Calculated properties

transition-state theory on r2SCAN+rVV10 run on clean TiN(100), reaction [CH3O3S]* + Ru(tmm)(CO)3 → [CH3O3S]Ru(tmm)(CO)2* + CO (Ru(tmm)(CO)3 = tricarbonyl(trimethylenemethane)ruthenium) at a full inhibitor layer of methanesulfonic acid (bound by MeSO3H → CH3SO3* + ½ H2; 5.6 per nm²), 1.78 nm² supercell, gas pressure 10 Pa (remark: not checked against measurements; with estimated vibrations) finished: decadic logarithm of the reverse reaction rate constant, k in s⁻¹, at 250 °C = 8.0, kB T² d ln k_des/dT for the gaseous product at 250 °C = 0.18 eV, log10 of the pre-exponential factor for product desorption in s⁻¹ at 250 °C = 14.0, log10 of the desorption rate constant of the gaseous product in s⁻¹ at 250 °C = 12.3, decadic logarithm of the reaction probability per incident molecule at 250 °C = -20.8